First-principles data

crystal & case & theory & remark & result \\
\hline
amorphous Si$_{3}$N$_{4}$ surface with 4.3 NH$_{2}$ nm⁻² and 4.3 NH nm⁻² & reaction [C4H10N]H* + RuO4 → [C4H10N]ORuO2(OH)* at a full inhibitor layer of butylamine (bound by BuNH2 → C4H11N*; 1.7 per nm²), less one molecule per cell,, surface cell area 1.16 nm², p = 10 Pa & transition-state theory on optB88-vdW//r2SCAN+rVV10 & not checked against measurements; a higher saddle may lie on the way; a lower path may exist; an unconfirmed saddle; its edge-sharing tetrahedra may be unusually reactive; one patch of a glass that a learned potential made; the adsorbed precursor is ionized, so this holds only at about one per cell; the slab has a lower form; with estimated vibrations & Arrhenius activation energy of the surface reaction starting from the adsorbed state at 250 °C 0.96 eV; log10 of the rate constant from the adsorbed state in s⁻¹ at 250 °C 1.9 \\
amorphous Al2O3 with 7.2 OH per nm² & reaction O-H* + MoO2Cl2 → O-MoO2Cl* + HCl at a full inhibitor layer of trichloro(propyl)silane (bound by Si(nPr)Cl3 + H* → SiC3H7Cl2* + HCl; 2.7 per nm²), less one molecule per cell,, 1.11 nm² cell, gas at 10 Pa & transition-state theory on HSE06-D3(BJ)//r2SCAN+rVV10 & not checked against measurements; a higher saddle may lie on the way; one patch of a glass that a learned potential made; the slab has a lower form; with estimated vibrations & Arrhenius activation energy of the surface reaction starting from the adsorbed state at 400 °C 0.80 eV; log10 of the rate constant from the adsorbed state in s⁻¹ at 400 °C 7.2; common logarithm of the rate coefficient for the reverse process (per second) at 400 °C 8.3; log10 γ (γ = reaction probability per collision) at 400 °C -1.5 \\
pristine Ru(0001) & reaction RuCpEt(CO)2 → Ru(C5H5)Et(CO)* + CO* (RuCpEt(CO)2 = dicarbonyl(cyclopentadienyl)(ethyl)ruthenium) at a full inhibitor layer of (dimethylamino)trimethylsilane (bound by SiMe3(NMe2) → SiC5H14N* + ½ H2; 1.9 per nm²), surface cell area 1.57 nm², p = 10 Pa & transition-state theory on r2SCAN+rVV10 & not checked against measurements; from a constrained structure, not a true saddle; the inhibitors move aside, over an unknown barrier; the top may be a constrained point on the way into the layer; with estimated vibrations & Arrhenius activation energy of the surface reaction starting from the adsorbed state at 250 °C 0.49 eV; log10 of the attempt frequency for reaction from the adsorbed state in s⁻¹ at 250 °C 12.1; log10 of the rate constant from the adsorbed state in s⁻¹ at 250 °C 7.3; common logarithm of the rate coefficient for the reverse process (per second) at 250 °C -10.2; log10 γ (γ = reaction probability per collision) at 250 °C -6.1 \\
non-crystalline HfO$_{2}$ with 6.7 surface OH groups per square nanometer & reaction O-H* + Hf(OtBu)4 → O-Hf(OtBu)3* + tBuOH (Hf(OtBu)4 = tetrakis(tert-butoxo)hafnium) at a full inhibitor layer of butylphosphonic acid (bound by BuPO3H2 + OH* → PC4H10O3* + H2O; 3.3 per nm²), less one molecule per cell,, surface cell area 1.19 nm², p = 10 Pa & transition-state theory on ωB97M-V//r2SCAN+rVV10 & not checked against measurements; a surface atom is drawn up, over an unknown barrier; an unconfirmed saddle; crowded by its periodic images; one patch of a glass that a learned potential made; with estimated vibrations & Arrhenius activation energy of the surface reaction starting from the adsorbed state at 250 °C 0.97 eV; log10 of the rate constant from the adsorbed state in s⁻¹ at 250 °C 3.0 \\
non-crystalline SiO$_{2}$ with 4.1 surface OH groups per square nanometer & reaction O-H* + RuO4 → O-RuO3(OH)*, surface cell area 1.45 nm², p = 10 Pa & transition-state theory on r2SCAN+rVV10 & this method missed its lab check on sticking probabilities; one patch of a glass that a learned potential made; the slab has a lower form & Arrhenius activation energy of the surface reaction starting from the adsorbed state at 250 °C 1.13 eV; log10 of the attempt frequency for reaction from the adsorbed state in s⁻¹ at 250 °C 11.0; log10 of the rate constant from the adsorbed state in s⁻¹ at 250 °C 0.2; common logarithm of the rate coefficient for the reverse process (per second) at 250 °C 12.1; base-10 logarithm of the per-site forward rate in s⁻¹ at 250 °C, assuming no reverse reaction -5.7 \\
pristine Mo(110) & reaction [C4H9S]* + Mo(cht)(CO)3 → [C4H9S]Mo(cht)(CO)2* + CO (Mo(cht)(CO)3 = tricarbonyl(cycloheptatriene)molybdenum) at a full inhibitor layer of butanethiol (bound by BuSH → C4H9S* + ½ H2; 5.9 per nm²), surface cell area 1.54 nm², p = 10 Pa & transition-state theory on r2SCAN+rVV10 & not checked against measurements; a higher saddle may lie on the way; a spectator ligand has slipped on or left its metal; from a constrained structure, not a true saddle; the products lie above the transition state; with estimated vibrations & Arrhenius activation energy of the surface reaction starting from the adsorbed state at 250 °C 2.04 eV; log10 of the attempt frequency for reaction from the adsorbed state in s⁻¹ at 250 °C 9.7; log10 of the rate constant from the adsorbed state in s⁻¹ at 250 °C -9.9; log10 γ (γ = reaction probability per collision) at 250 °C -25.3 \\
dimerized Si(100)-(2×1) slab bearing one OH per dimer along one side of the row and one H per dimer along the other & reaction Si-H* + Ru(EtCp)2 → Si-Ru(EtCp)* + EtCpH (Ru(EtCp)2 = bis(ethylcyclopentadienyl)ruthenium) at a full inhibitor layer of (dimethylamino)trimethylsilane (bound by SiMe3(NMe2) + H* → SiC3H9* + C2H7N; 3.4 per nm²), less one molecule per cell,, surface cell area 1.18 nm², p = 10 Pa & transition-state theory on HSE06-D3(BJ)//r2SCAN+rVV10 & not checked against measurements; with estimated vibrations & Arrhenius activation energy of the surface reaction starting from the adsorbed state at 250 °C 3.62 eV; log10 of the rate constant from the adsorbed state in s⁻¹ at 250 °C -23.8; common logarithm of the rate coefficient for the reverse process (per second) at 250 °C 2.2; log10 γ (γ = reaction probability per collision) at 250 °C -33.4 \\
clean TiN(100) & reaction pyridine → C5H4N* + H* (by C-H scission, on the surface's metal atoms), surface cell area 1.16 nm², p = 10 Pa & transition-state theory on optB88-vdW//r2SCAN+rVV10 & r2SCAN+rVV10 missed its lab check on sticking probabilities; its electronic state is in doubt & Arrhenius activation energy of the surface reaction starting from the adsorbed state at 250 °C 1.06 eV; log10 of the rate constant from the adsorbed state in s⁻¹ at 250 °C 4.0; common logarithm of the rate coefficient for the reverse process (per second) at 250 °C 7.2; log10 γ (γ = reaction probability per collision) at 250 °C -4.1 \\
pristine Cu(111) & reaction [C6H13S]* + Ru(tmm)(CO)3 → [C6H13S]Ru(tmm)(CO)2* + CO (Ru(tmm)(CO)3 = tricarbonyl(trimethylenemethane)ruthenium) at a full inhibitor layer of hexanethiol (bound by HexSH → C6H13S* + ½ H2; 6.1 per nm²), less one molecule per cell,, surface cell area 1.48 nm², p = 10 Pa & transition-state theory on rev-vdW-DF2//r2SCAN+rVV10 & not checked against measurements; a structure isn't fully relaxed; from a constrained structure, not a true saddle; with estimated vibrations & Arrhenius activation energy of the surface reaction starting from the adsorbed state at 250 °C 3.52 eV; log10 of the rate constant from the adsorbed state in s⁻¹ at 250 °C -20.9; log10 γ (γ = reaction probability per collision) at 250 °C -34.8 \\
pristine W(110) & reaction MoCl5 → MoCl4* + Cl* at a full inhibitor layer of diethyl disulfide (bound by Et2S2 → 2 C2H5S*; 2.7 per nm²), less one molecule per cell,, surface cell area 1.48 nm², p = 10 Pa & transition-state theory on rev-vdW-DF2//r2SCAN+rVV10 & not checked against measurements; from a constrained structure, not a true saddle; the inhibitors move aside, over an unknown barrier; with estimated vibrations & Arrhenius activation energy of the surface reaction starting from the adsorbed state at 400 °C 0.52 eV; log10 of the rate constant from the adsorbed state in s⁻¹ at 400 °C 9.3; common logarithm of the rate coefficient for the reverse process (per second) at 400 °C 12.3; base-10 logarithm of the per-site forward rate in s⁻¹ at 400 °C, assuming no reverse reaction 4.1 \\
hydroxylated monoclinic ZrO2(-111), with 4.5 bridging OH per nm² & reaction O-H* + HfCp(NMe2)3 → O-Hf(C5H5)(NMe2)2* + HNMe2 (HfCp(NMe2)3 = (cyclopentadienyl)tris(dimethylamido)hafnium), 1.33 nm² cell, gas at 10 Pa & transition-state theory on ωB97M-V//r2SCAN+rVV10 & r2SCAN+rVV10 missed its lab check on sticking probabilities; a lower, reacted state exists; includes a rearrangement of the surface & Arrhenius activation energy of the surface reaction starting from the adsorbed state at 250 °C 0.12 eV; log10 of the rate constant from the adsorbed state in s⁻¹ at 250 °C 12.0 \\
non-crystalline TiO$_{2}$ with 4.1 surface OH groups per square nanometer & reaction O-H* + Ti(NMe2)4 → O-Ti(NMe2)3* + HNMe2 (Ti(NMe2)4 = tetrakis(dimethylamido)titanium) at a full inhibitor layer of bis(dimethylamino)dimethylsilane (bound by SiMe2(NMe2)2 + H* → SiC4H12N* + C2H7N; 2.0 per nm²), less one molecule per cell,, surface cell area 1.46 nm², p = 10 Pa & transition-state theory on r2SCAN+rVV10 & not checked against measurements; an unconfirmed saddle; one patch of a glass that a learned potential made; with estimated vibrations & Arrhenius activation energy of the surface reaction starting from the adsorbed state at 250 °C 0.83 eV; log10 of the attempt frequency for reaction from the adsorbed state in s⁻¹ at 250 °C 13.1; log10 of the rate constant from the adsorbed state in s⁻¹ at 250 °C 5.1; common logarithm of the rate coefficient for the reverse process (per second) at 250 °C 3.4; log10 γ (γ = reaction probability per collision) at 250 °C -5.6 \\
non-crystalline InGaZnO$_{4}$ with 6.9 surface OH groups per square nanometer & reaction O-H* + Ru(EtCp)2 → O-Ru(EtCp)* + EtCpH (Ru(EtCp)2 = bis(ethylcyclopentadienyl)ruthenium) at a full inhibitor layer of butanethiol (bound by BuSH + OH* → C4H9S* + H2O; 5.2 per nm²), less one molecule per cell,, surface cell area 1.16 nm², p = 10 Pa & transition-state theory on optB88-vdW//r2SCAN+rVV10 & not checked against measurements; a higher saddle may lie on the way; a lower path may exist; a spectator ligand has slipped on or left its metal; one patch of a glass that a learned potential made; the reference layer relaxed to a lower form; the slab has a lower form; with estimated vibrations & Arrhenius activation energy of the surface reaction starting from the adsorbed state at 250 °C 3.95 eV; log10 of the rate constant from the adsorbed state in s⁻¹ at 250 °C -25.3; common logarithm of the rate coefficient for the reverse process (per second) at 250 °C 11.3; log10 γ (γ = reaction probability per collision) at 250 °C -35.2 \\
amorphous MoO3 with 4.1 OH per nm² (a model of molybdenum's native oxide) & reaction O-H* + HfCp(OMe)3 → O-Hf(C5H5)(OMe)2* + MeOH (HfCp(OMe)3 = (cyclopentadienyl)trimethoxohafnium), 1.46 nm² cell, gas at 10 Pa & transition-state theory on rev-vdW-DF2//r2SCAN+rVV10 & this method missed its lab check on sticking probabilities; an upper limit; from a constrained structure, not a true saddle; includes a rearrangement of the surface; one patch of a glass that a learned potential made; with estimated vibrations & Arrhenius activation energy of the surface reaction starting from the adsorbed state at 250 °C 0.77 eV; log10 of the rate constant from the adsorbed state in s⁻¹ at 250 °C 6.2 \\
non-crystalline Ta$_{2}$O$_{5}$ with 4.7 surface OH groups per square nanometer & reaction O-H* + Ru(tmm)(CO)3 → O-Ru(CO)3(tmm·H)* (Ru(tmm)(CO)3 = tricarbonyl(trimethylenemethane)ruthenium) at a full inhibitor layer of trimethoxy(propyl)silane (bound by Si(nPr)(OMe)3 + H* → SiC5H13O2* + CH4O; 1.6 per nm²), less one molecule per cell,, surface cell area 1.27 nm², p = 10 Pa & transition-state theory on HSE06-D3(BJ)//r2SCAN+rVV10 & not checked against measurements; one patch of a glass that a learned potential made; the slab has a lower form; with estimated vibrations & Arrhenius activation energy of the surface reaction starting from the adsorbed state at 250 °C 1.17 eV; log10 of the rate constant from the adsorbed state in s⁻¹ at 250 °C 1.5; common logarithm of the rate coefficient for the reverse process (per second) at 250 °C 0.7; base-10 logarithm of the per-site forward rate in s⁻¹ at 250 °C, assuming no reverse reaction -5.3 \\
Si$_{0.5}$Ge$_{0.5}$(100)-2×1 surface with one hydrogen atom bonded to each end of every dimer & reaction Ge-H* + SiH4 → Ge-SiH3* + H2, surface cell area 1.22 nm², p = 10 Pa & transition-state theory on optB88-vdW//r2SCAN+rVV10 & r2SCAN+rVV10 missed its lab check on sticking probabilities; one random arrangement of the alloy & Arrhenius activation energy of the surface reaction starting from the adsorbed state at 250 °C 1.84 eV; log10 of the rate constant from the adsorbed state in s⁻¹ at 250 °C -5.7; common logarithm of the rate coefficient for the reverse process (per second) at 250 °C -9.6; log10 γ (γ = reaction probability per collision) at 250 °C -18.0 \\
wurtzite CoO(0001) with 5.7 bridging OH per nm² (a model of cobalt's native oxide) & reaction Ru(EtCp)2 → C14H17Ru* + H* (by C-H scission, and then H2O leaves to the gas; Ru(EtCp)2 = bis(ethylcyclopentadienyl)ruthenium) at a full inhibitor layer of aniline (bound by aniline + OH* → C6H6N* + H2O; 3.6 per nm²), less one molecule per cell,, 1.40 nm² cell, gas at 10 Pa & transition-state theory on HSE06-D3(BJ)//r2SCAN+rVV10 & not checked against measurements; an unconfirmed saddle; the reference layer relaxed to a lower form; with estimated vibrations & Arrhenius activation energy of the surface reaction starting from the adsorbed state at 250 °C 1.86 eV; log10 of the rate constant from the adsorbed state in s⁻¹ at 250 °C -5.5; log10 γ (γ = reaction probability per collision) at 250 °C -18.3 \\